First-principles data

Fe6/Cu(111), most favorable lying-down configuration | r2SCAN+rVV10 | shortest Fe-Fe distance within the cluster: 2.34 Å | shortest distance to a surface Cu atom: 2.42 Å | net Bader charge on the cluster: 1.05 e | net Hirshfeld spin moment on the cluster: 19.1 μB | adhesion energy against the free cluster frozen in this shape (positive if bound): 10.88 eV